r2SCAN meta-GGA predicts that Cu4ZnAl5 (space group P-3m1) has a bulk modulus of 118 GPa.